Crystal & System & Theory & Effective coordination number of Zn & Mean bond length of Zn [Å] & Effective coordination number of Mg & Mean bond length of Mg [Å] & Effective coordination number of O & Mean bond length of O [Å] \\
\hline
wurtzite ZnO with 16.7% Mg on the cation sublattice & (0001) thin film under +2% biaxial strain, one quasirandom Zn$_{40}$Mg$_8$O$_{48}$ supercell & r²SCAN+rVV10 & 4.0 & 1.982 & 4.0 & 1.975 & 4.0 & 1.981 \\